| crystal | theory | remark | conduction-band offset ΔE$_{c}$ (insulator relative to the semiconductor) [eV] |
|---|---|---|---|
| Al$_{0.5}$Sc$_{0.5}$O$_{1.29}$N$_{0.14}$/4H-SiC insulator-semiconductor interface | r2SCAN with hybrid band edges | a learned potential made the glass; this method failed a lab check: barrier for electrons | 1.04 |